Relaxed structures from a DFT study of randomly placed Mn atoms on Mo sites in Mo (Im-3m); 12.0 per 100 lattice sites, begun with parallel moments

They can include metastable forms, forms that only their symmetry keeps from distorting, and reference structures, such as a clean host or a free molecule. Many lattices were held, and may come from another functional. Learned potentials proposed many of the starting structures, and made any amorphous part.

A periodic cell (24 Mn and 176 Mo atoms, net moment 38.5 μB), relaxed in PBEsol with the lattice free:
200
Lattice="-3.0877 -6.1871 -12.3674 3.0883 -12.3584 6.1757 -13.9133 -1.5442 4.6413" pbc="T T T"
Mo -4.626 -7.732 -10.865
Mo -6.173 -9.286 -9.283
Mo -3.066 -9.275 -9.279
Mo -6.173 -6.183 -9.29
Mo -3.068 -6.175 -9.274
Mn -1.565 -13.916 -7.77
Mo -4.621 -10.861 -7.74
Mo -7.74 -10.841 -7.736
Mo -1.53 -10.845 -7.73
Mo -10.83 -7.753 -7.72
Mo -13.94 -7.718 -7.723
Mo -7.73 -7.747 -7.727
Mo -4.593 -7.739 -7.741
Mo -4.622 -4.634 -7.733
Mo -6.213 -15.46 -6.2
Mo -3.085 -15.432 -6.223
Mn -12.379 -12.379 -6.242
Mo -9.314 -12.39 -6.217
Mo -6.188 -12.381 -6.216
Mo -3.044 -12.385 -6.216
Mo -12.34 -9.319 -6.164
Mn -9.27 -9.287 -6.181
Mo -6.204 -9.287 -6.189
Mo -3.071 -9.274 -6.195
Mo -15.446 -9.247 -6.154
Mo -12.415 -6.2 -6.198
Mo -9.288 -6.225 -6.179
Mo -6.166 -6.191 -6.183
Mo -3.035 -6.178 -6.15
Mo -7.778 -16.996 -4.66
Mo -4.642 -17 -4.654
Mo -1.501 -16.991 -4.66
Mo -7.759 -13.939 -4.659
Mo -4.635 -13.909 -4.694
Mo -1.521 -13.889 -4.696
Mo -1.508 -10.831 -4.653
Mo -1.487 -7.721 -4.673
Mo -13.915 -13.924 -4.605
Mo -10.828 -13.93 -4.644
Mo -13.907 -10.831 -4.631
Mo -10.827 -10.84 -4.646
Mo -7.738 -10.828 -4.65
Mo -4.622 -10.823 -4.647
Mo -13.922 -7.74 -4.6
Mo -10.829 -7.744 -4.634
Mo -7.727 -7.735 -4.635
Mo -4.602 -7.716 -4.634
Mo -7.727 -4.631 -4.627
Mo -4.623 -4.639 -4.631
Mo -1.545 -4.644 -4.645
Mo -6.206 -18.558 -3.111
Mo -9.324 -18.518 -3.129
Mo -12.391 -15.481 -3.095
Mn -9.296 -15.451 -3.146
Mo -6.225 -15.458 -3.102
Mo -3.097 -15.45 -3.117
Mo 0.001 -15.412 -3.12
Mo -12.384 -12.382 -3.12
Mo -9.289 -12.402 -3.113
Mo -6.175 -12.37 -3.101
Mo -3.042 -12.351 -3.102
Mn 0.006 -12.359 -3.091
Mn -15.448 -9.3 -3.081
Mo -9.295 -9.277 -3.116
Mo -6.183 -9.267 -3.094
Mo -3.074 -9.234 -3.099
Mo -15.45 -6.219 -3.116
Mo -12.375 -6.191 -3.085
Mo -9.27 -6.156 -3.076
Mo -6.143 -6.167 -3.073
Mo -6.209 -3.053 -3.088
Mo -3.089 -3.114 -3.09
Mo -12.412 -9.279 -3.042
Mn -3.075 -6.195 -3.049
Mo -13.9 -20.067 -1.558
Mo -13.913 -16.969 -1.579
Mo -10.856 -17.006 -1.573
Mo -7.755 -17.004 -1.563
Mo -4.641 -17.006 -1.555
Mo -10.863 -13.918 -1.561
Mo -7.756 -13.918 -1.565
Mo -4.635 -13.907 -1.564
Mo -1.515 -13.879 -1.565
Mo -1.505 -10.82 -1.553
Mo -1.515 -7.707 -1.556
Mo -1.536 -4.629 -1.557
Mn -1.54 -1.537 -1.566
Mn -13.906 -13.898 -1.536
Mo -13.909 -10.811 -1.545
Mo -10.843 -10.821 -1.531
Mo -7.735 -10.821 -1.543
Mo -4.623 -10.807 -1.547
Mn -13.903 -7.733 -1.547
Mo -10.868 -7.741 -1.528
Mo -7.737 -7.727 -1.525
Mo -4.603 -7.707 -1.536
Mo -13.911 -4.655 -1.541
Mo -4.607 -4.652 -1.54
Mo -10.821 -4.638 -1.536
Mo -7.73 -4.621 -1.537
Mn -12.363 -18.533 -0.051
Mn 0.01 -12.351 -0.059
Mo -12.387 -15.464 -0.016
Mo -9.291 -15.459 -0.043
Mo -6.192 -15.462 0.019
Mo -3.087 -15.439 -0.005
Mo 0.012 -15.417 -0.013
Mo -12.391 -12.36 -0.004
Mo -9.294 -12.363 -0.002
Mo -6.174 -12.361 0.012
Mo -3.048 -12.343 0.023
Mn -12.367 -9.289 0.038
Mo -9.321 -9.273 0.009
Mo -6.19 -9.261 0.02
Mo 0.053 -9.284 -0.007
Mo -3.066 -9.233 -0.005
Mo -12.377 -6.233 0.009
Mo -6.154 -6.181 0.039
Mn -3.081 -6.186 -0.046
Mo -0.013 -6.193 -0.014
Mo -9.285 -3.053 -0.019
Mo -6.186 -3.089 0.009
Mo -3.075 -3.122 -0.012
Mo 0.005 -3.089 -0.008
Mo -9.272 -6.173 0.052
Mo -10.838 -17.007 1.53
Mo -7.733 -16.998 1.544
Mo -10.869 -13.896 1.539
Mo -7.738 -13.908 1.548
Mo -1.533 -13.891 1.533
Mo -13.892 -10.83 1.542
Mo -1.539 -10.814 1.531
Mo -13.92 -7.749 1.52
Mo -4.639 -4.651 1.547
Mo -1.542 -4.648 1.527
Mo -7.751 -1.54 1.543
Mo -4.642 -1.549 1.539
Mo -4.638 -13.896 1.555
Mo 1.541 -13.896 1.565
Mo -10.842 -10.789 1.594
Mo -7.741 -10.806 1.564
Mo -4.629 -10.81 1.558
Mo -10.839 -7.735 1.568
Mo -7.737 -7.704 1.591
Mo -4.636 -7.711 1.553
Mo -1.535 -7.724 1.559
Mo -7.732 -4.656 1.579
Mo -13.912 -4.64 1.556
Mo -10.814 -4.636 1.567
Mo -0.028 -12.353 3.048
Mo -3.116 -6.194 3.048
Mn -6.203 -15.455 3.094
Mo -12.373 -15.432 3.093
Mo -9.254 -15.447 3.08
Mo -6.158 -12.371 3.127
Mo -12.369 -12.332 3.094
Mo -9.276 -12.345 3.114
Mn -3.081 -12.349 3.101
Mn -12.372 -9.273 3.073
Mo -3.091 -9.292 3.092
Mo -9.315 -9.241 3.109
Mo -6.196 -9.246 3.146
Mo 0.017 -9.242 3.095
Mo -12.327 -6.206 3.099
Mn -6.247 -6.187 3.089
Mo -0.001 -6.198 3.093
Mo -12.402 -3.067 3.102
Mo -9.287 -3.115 3.096
Mo -6.189 -3.13 3.129
Mn -9.242 -6.19 3.165
Mo -10.853 -13.874 4.634
Mo -7.731 -13.892 4.646
Mo -4.643 -13.892 4.638
Mo -1.519 -13.897 4.624
Mn -10.82 -10.796 4.648
Mo -1.543 -10.781 4.619
Mo 1.574 -10.81 4.624
Mo -10.818 -7.75 4.644
Mo -7.74 -7.711 4.642
Mo -4.626 -7.727 4.631
Mn -1.517 -7.723 4.624
Mo -10.799 -4.658 4.642
Mo -7.743 -4.669 4.639
Mo -7.748 -10.801 4.669
Mo -4.664 -10.81 4.651
Mo -3.128 -12.355 6.137
Mo 0 -12.362 6.148
Mo -9.283 -15.447 6.181
Mo -12.361 -12.348 6.175
Mo -9.256 -12.336 6.212
Mn -6.199 -12.307 6.179
Mo -12.353 -9.272 6.159
Mn -6.194 -9.306 6.234
Mo -9.257 -9.234 6.189
Mo -12.32 -6.183 6.189
Mo -10.827 -13.893 7.73
Mo -7.741 -13.884 7.737
Mo -10.813 -10.811 7.708
Mo -7.73 -10.799 7.723
Mn -9.294 -12.348 9.338

A periodic cell (24 Mn and 176 Mo atoms, net moment 32.1 μB), relaxed in PBEsol with the lattice free:
200
Lattice="0.0097 -6.179 -12.3786 -12.3661 -6.1721 3.101 -6.1798 12.3486 -6.1798" pbc="T T T"
Mn -7.734 4.618 -17.018
Mo -15.444 0.035 -15.472
Mo -12.387 3.107 -15.483
Mo -6.155 3.082 -15.454
Mo -9.263 3.089 -15.44
Mo -6.187 6.165 -15.436
Mo -10.799 -1.556 -13.95
Mo -7.711 -1.565 -13.918
Mo -4.639 -1.564 -13.912
Mo -17.022 -1.545 -13.904
Mo -13.903 -1.541 -13.918
Mo -16.989 1.549 -13.923
Mo -7.728 1.548 -13.909
Mo -4.622 1.542 -13.913
Mo -13.905 1.561 -13.934
Mo -10.808 1.556 -13.922
Mo -7.727 4.639 -13.931
Mo -4.632 4.629 -13.916
Mo -10.809 4.668 -13.911
Mo -3.114 -6.199 -12.362
Mo -0.012 -6.181 -12.364
Mo -15.437 -6.15 -12.36
Mn -15.436 -3.087 -12.372
Mo -12.376 -3.092 -12.366
Mo -6.174 -3.13 -12.364
Mo -3.086 -3.099 -12.356
Mo -15.452 -0.028 -12.366
Mo -12.354 0.003 -12.367
Mo -9.268 0.025 -12.374
Mo -6.172 -0.017 -12.352
Mo -3.066 0.006 -12.355
Mo -15.444 3.091 -12.4
Mo -12.327 3.101 -12.368
Mn -9.278 3.092 -12.372
Mo -6.204 3.113 -12.366
Mo -9.246 6.155 -12.365
Mn -6.186 6.188 -12.363
Mo -6.193 9.238 -12.381
Mo -9.256 -3.104 -12.337
Mo -10.773 -7.735 -10.865
Mo -7.72 -7.719 -10.856
Mo -13.893 -7.716 -10.807
Mo -4.621 -7.717 -10.837
Mo -1.55 -4.656 -10.818
Mo -13.9 -4.62 -10.781
Mo -10.791 -4.636 -10.816
Mo -7.703 -4.627 -10.804
Mo -4.646 -4.64 -10.782
Mo -10.796 -1.552 -10.817
Mo -7.71 -1.574 -10.782
Mo -4.633 -1.563 -10.772
Mo -13.902 -1.548 -10.789
Mo -1.546 -1.524 -10.789
Mo -17.018 1.54 -10.816
Mo -7.718 1.537 -10.821
Mo -4.602 1.53 -10.811
Mo -13.904 1.553 -10.822
Mo -10.799 1.554 -10.828
Mo -10.815 4.643 -10.796
Mo -7.722 4.624 -10.832
Mo -4.608 4.621 -10.829
Mo -13.909 4.664 -10.787
Mo -7.74 7.711 -10.832
Mo -12.322 -9.258 -9.282
Mn -9.264 -9.248 -9.301
Mo -12.35 -6.166 -9.266
Mo -9.254 -6.168 -9.285
Mo -3.095 -6.171 -9.278
Mo -6.176 -6.132 -9.304
Mo -15.436 -3.086 -9.28
Mo -12.335 -3.083 -9.259
Mn -9.234 -3.095 -9.253
Mn -6.208 -3.088 -9.279
Mo -15.476 -0.003 -9.273
Mo -12.365 0.001 -9.257
Mo -9.255 -0.041 -9.263
Mo -3.083 -0.022 -9.262
Mo -15.447 3.105 -9.271
Mo -12.355 3.129 -9.253
Mo -9.274 3.084 -9.298
Mo -6.173 3.062 -9.265
Mo -12.372 6.206 -9.259
Mo -6.183 6.166 -9.305
Mo -6.19 9.258 -9.286
Mo -3.162 -3.073 -9.231
Mo -6.164 -0.062 -9.22
Mo -9.289 6.167 -9.237
Mo -10.81 -7.713 -7.742
Mo -7.725 -7.7 -7.741
Mn -13.898 -4.602 -7.724
Mo -10.817 -4.618 -7.737
Mo -7.679 -4.595 -7.733
Mn -4.635 -4.6 -7.719
Mo -1.582 -4.602 -7.735
Mn -13.893 -1.57 -7.728
Mn -4.61 -1.594 -7.719
Mo -10.814 -1.543 -7.718
Mo -7.67 -1.548 -7.691
Mn -1.575 -1.546 -7.738
Mo -17.001 1.541 -7.729
Mo -13.9 1.546 -7.732
Mo -7.719 1.524 -7.716
Mo -4.645 1.472 -7.711
Mo -10.81 1.579 -7.723
Mn -13.886 4.649 -7.734
Mn -10.848 4.624 -7.728
Mo -7.775 4.62 -7.722
Mo -4.642 4.606 -7.727
Mo -16.963 4.657 -7.729
Mo -10.841 7.692 -7.738
Mo -7.748 7.709 -7.725
Mo -4.64 7.709 -7.727
Mo -12.386 -9.256 -6.174
Mo -12.377 -6.168 -6.185
Mo -9.264 -6.155 -6.186
Mo -6.164 -6.146 -6.193
Mo -15.42 -3.101 -6.208
Mo -12.366 -3.091 -6.203
Mo -9.253 -3.076 -6.183
Mo -6.172 -3.052 -6.208
Mo -3.12 -3.08 -6.213
Mo -15.44 -0.009 -6.192
Mo -12.35 0.002 -6.186
Mo -9.23 -0.005 -6.169
Mn -6.187 -0.012 -6.165
Mo -3.136 -0.039 -6.211
Mo -15.435 3.11 -6.181
Mo -12.34 3.128 -6.2
Mo -3.082 3.064 -6.19
Mo -9.298 3.152 -6.18
Mo -12.286 6.148 -6.208
Mo -15.427 6.219 -6.194
Mn -9.286 6.158 -6.181
Mo -6.223 6.156 -6.187
Mo -9.292 9.233 -6.172
Mo -6.192 9.262 -6.172
Mo -6.189 3.044 -6.146
Mo -13.912 -4.671 -4.664
Mo -4.658 -4.616 -4.667
Mo -13.888 -1.562 -4.665
Mo -4.704 -1.545 -4.679
Mo -1.562 -1.549 -4.673
Mo -13.869 4.652 -4.676
Mo -13.923 7.751 -4.652
Mo -10.847 -7.714 -4.638
Mo -10.808 -4.617 -4.637
Mo -7.722 -4.538 -4.613
Mn -7.717 -1.569 -4.628
Mo -10.755 -1.549 -4.594
Mo -7.702 1.492 -4.633
Mo -4.649 1.523 -4.622
Mo -13.899 1.55 -4.642
Mo -10.792 1.565 -4.629
Mo -16.993 4.64 -4.632
Mn -10.816 4.62 -4.622
Mo -7.754 4.611 -4.631
Mo -4.646 4.611 -4.623
Mo -10.827 7.69 -4.648
Mo -7.74 7.734 -4.627
Mo -4.64 7.72 -4.623
Mo -12.376 -6.184 -3.102
Mo -9.265 -6.127 -3.09
Mo -12.307 -3.087 -3.092
Mn -9.234 -3.106 -3.094
Mn -6.17 -3.072 -3.088
Mo -3.14 -3.092 -3.099
Mo -15.453 -0.003 -3.086
Mo -12.338 -0.011 -3.092
Mo -9.248 -0.039 -3.084
Mo -6.193 -0.03 -3.09
Mo -3.114 -0.006 -3.098
Mo -15.448 3.098 -3.056
Mo -12.34 3.091 -3.104
Mo -9.236 3.075 -3.088
Mn -6.192 3.056 -3.072
Mo -3.112 3.088 -3.087
Mo -6.181 6.135 -3.088
Mo -12.353 6.178 -3.109
Mo -9.275 6.165 -3.134
Mo -7.729 -4.616 -1.567
Mn -10.797 -1.551 -1.554
Mo -7.781 -1.597 -1.613
Mo -4.678 -1.547 -1.551
Mo -13.898 -4.637 -1.549
Mo -10.768 -4.543 -1.546
Mo -13.874 -1.549 -1.544
Mo -1.563 -1.549 -1.527
Mo -13.907 1.544 -1.525
Mo -10.802 1.509 -1.537
Mo -7.707 1.509 -1.533
Mo -4.658 1.533 -1.53
Mo -1.545 1.538 -1.541
Mo -12.357 -6.166 0.001
Mo -12.32 -3.081 0
Mn -9.24 -3.087 0.007
Mo -6.22 -3.059 -0.035
Mo -9.233 -0.056 -0.001
Mo -12.339 -0.007 0.003
Mn -6.182 -0.003 -0.017
Mo -10.793 -4.597 1.54

A periodic cell (24 Mn and 176 Mo atoms, net moment 7.3 μB), relaxed in PBEsol with the lattice free:
200
Lattice="0.0009 12.357 6.1794 0.0005 6.1801 -12.3618 -15.4748 -0.0011 0.0001" pbc="T T T"
Mo -9.295 6.178 -12.357
Mn -13.924 7.714 -10.809
Mo -10.827 7.718 -10.788
Mn -7.737 7.737 -10.812
Mo -1.542 7.723 -10.814
Mo -4.708 7.753 -10.83
Mo -15.469 6.179 -9.283
Mo -12.379 6.185 -9.327
Mo -9.291 6.201 -9.278
Mo -6.2 6.23 -9.291
Mo -3.108 6.19 -9.277
Mo -12.364 9.264 -9.266
Mo -9.243 9.294 -9.275
Mn -6.191 9.28 -9.287
Mo -3.143 9.286 -9.267
Mo -0.007 9.271 -9.277
Mo -6.212 12.327 -9.262
Mn -9.28 12.352 -9.269
Mo -12.357 12.356 -9.224
Mo -0.008 12.402 -9.248
Mo -13.897 7.728 -7.761
Mo -7.756 7.755 -7.771
Mo -7.712 10.859 -7.751
Mo -13.927 4.627 -7.743
Mo -10.836 4.632 -7.736
Mo -4.639 4.644 -7.732
Mo -1.542 4.639 -7.723
Mo -7.743 4.654 -7.74
Mn -10.831 7.719 -7.745
Mo -1.545 7.739 -7.699
Mo -4.657 7.77 -7.729
Mo -13.927 10.827 -7.719
Mo -10.811 10.808 -7.717
Mn -4.658 10.837 -7.725
Mo -1.586 10.855 -7.722
Mo -13.955 13.91 -7.685
Mo -10.805 13.886 -7.683
Mn -7.703 13.906 -7.729
Mo -4.634 13.919 -7.736
Mn -1.548 13.909 -7.724
Mo -0.003 6.148 -6.188
Mo -12.379 6.198 -6.21
Mo -9.287 6.193 -6.195
Mo -6.182 6.191 -6.188
Mo -12.379 9.311 -6.192
Mo -9.285 9.283 -6.202
Mo -6.182 9.292 -6.236
Mo -3.105 9.283 -6.181
Mo -0.007 9.267 -6.178
Mo -15.449 12.374 -6.181
Mn -12.378 12.379 -6.177
Mo -9.311 12.376 -6.222
Mo -6.196 12.368 -6.21
Mo -3.092 12.407 -6.212
Mo -12.394 15.391 -6.155
Mo -9.29 15.439 -6.188
Mo -0.039 15.438 -6.223
Mo -6.152 15.459 -6.211
Mn -3.114 15.469 -6.202
Mo -15.443 18.526 -6.181
Mn -12.362 18.507 -6.172
Mo -3.085 6.184 -6.143
Mo -10.838 7.744 -4.676
Mo -7.736 10.833 -4.658
Mo -4.639 10.807 -4.666
Mo -7.773 13.919 -4.676
Mo -4.641 13.907 -4.656
Mo -1.524 13.912 -4.683
Mo -13.921 16.988 -4.659
Mo -7.73 17.025 -4.659
Mo -4.634 17.002 -4.679
Mo -1.546 16.986 -4.656
Mo -13.945 4.633 -4.644
Mo -10.833 4.636 -4.644
Mo -7.721 4.628 -4.631
Mo -4.628 4.614 -4.622
Mo -1.557 4.666 -4.63
Mo -13.962 7.737 -4.649
Mo -7.72 7.731 -4.647
Mo -4.589 7.709 -4.6
Mn -1.554 7.722 -4.625
Mo -1.55 10.796 -4.643
Mo -13.925 10.865 -4.638
Mo -10.84 10.873 -4.646
Mn -13.935 13.923 -4.649
Mn -10.837 13.92 -4.609
Mo -10.84 16.969 -4.641
Mo -12.367 12.415 -3.172
Mo -6.17 3.044 -3.058
Mo -12.384 3.078 -3.09
Mo -9.268 3.076 -3.086
Mo -3.103 3.098 -3.09
Mo -0.011 3.081 -3.125
Mo -12.387 6.184 -3.091
Mo -9.265 6.179 -3.085
Mo -6.14 6.171 -3.078
Mn -3.101 6.18 -3.074
Mo -0.048 6.181 -3.1
Mo -3.097 9.221 -3.059
Mo -12.384 9.296 -3.098
Mo -9.277 9.28 -3.097
Mo -6.169 9.265 -3.102
Mo -0.022 9.265 -3.082
Mo -3.097 12.344 -3.104
Mo -15.463 12.366 -3.103
Mo -9.309 12.387 -3.109
Mo -6.194 12.36 -3.093
Mo -15.468 15.439 -3.089
Mo -12.364 15.423 -3.122
Mo -9.308 15.433 -3.103
Mo -3.092 15.446 -3.131
Mo -6.195 15.461 -3.108
Mo -4.651 1.508 -1.579
Mo -1.602 7.715 -1.568
Mo -10.833 10.859 -1.552
Mo -13.896 13.905 -1.588
Mn -10.832 13.914 -1.554
Mo -7.765 13.906 -1.554
Mo -1.533 13.909 -1.553
Mo -13.922 1.522 -1.501
Mo -10.826 1.533 -1.529
Mo -7.714 1.541 -1.494
Mo -1.558 1.521 -1.545
Mo -13.932 4.618 -1.539
Mo -10.825 4.628 -1.538
Mo -7.718 4.62 -1.525
Mo -4.638 4.648 -1.538
Mo -1.567 4.644 -1.547
Mo -13.947 7.719 -1.542
Mo -10.823 7.732 -1.544
Mo -7.687 7.717 -1.526
Mn -4.638 7.717 -1.544
Mo -13.93 10.824 -1.544
Mo -7.731 10.811 -1.543
Mo -4.634 10.773 -1.53
Mo -1.561 10.797 -1.542
Mo -4.646 13.894 -1.521
Mo -6.184 0.021 -0.035
Mo -12.378 3.024 0.016
Mo -9.243 3.081 0.02
Mn -6.178 3.075 0.015
Mo -3.137 3.093 -0.001
Mo -0.006 3.074 -0.003
Mo -6.178 6.147 0.014
Mo -12.373 6.156 0.021
Mo -9.267 6.163 0.043
Mo -3.113 6.214 -0.03
Mo -0.019 6.183 0.008
Mo -12.393 9.266 0.008
Mo -9.267 9.257 0.009
Mo -6.134 9.254 0.005
Mn -3.096 9.252 0.007
Mo -0.041 9.275 0.036
Mo -3.101 12.318 0.007
Mo -12.376 12.372 -0.016
Mo -9.276 12.362 -0.003
Mo -6.174 12.351 0.045
Mo -0.01 12.382 -0.003
Mn -15.468 15.435 -0.01
Mo -9.292 15.449 -0.015
Mo -6.179 15.437 0.007
Mo -3.066 15.436 -0.002
Mo -12.408 15.45 -0.018
Mo -4.636 7.735 1.525
Mo -13.938 13.896 1.537
Mo -10.82 13.897 1.516
Mn -4.622 13.903 1.548
Mo -1.577 13.905 1.539
Mo -13.923 4.601 1.551
Mo -10.803 4.627 1.571
Mo -7.696 4.564 1.56
Mo -4.661 4.621 1.576
Mo -1.559 4.639 1.554
Mo -13.944 7.717 1.575
Mo -10.822 7.711 1.577
Mo -7.732 7.69 1.601
Mo -1.558 7.733 1.578
Mo -13.945 10.793 1.563
Mo -10.832 10.805 1.552
Mo -7.718 10.793 1.564
Mo -4.646 10.84 1.583
Mo -1.573 10.796 1.559
Mo -7.686 13.887 1.566
Mo -3.115 6.188 3.08
Mo -9.269 9.215 3.106
Mo -12.403 9.258 3.117
Mo -6.166 9.284 3.099
Mo -3.074 9.26 3.107
Mn -0.005 9.275 3.091
Mo -12.373 12.341 3.13
Mo -9.246 12.334 3.1
Mn -6.182 12.339 3.111
Mo -3.142 12.336 3.098
Mo -0.01 12.32 3.095
Mo -13.944 10.797 4.646
Mo -7.692 10.791 4.629
Mn -4.637 10.799 4.627
Mo -1.589 10.754 4.63
Mo -10.831 10.797 4.651
Mo -3.104 12.324 6.163
